Crystal, Space group, Method, Theoretical bandgap energy [eV]
hexagonal SrBe3O4, "P-62c, no. 190", GW (G₀W₀@r²SCAN), 6.77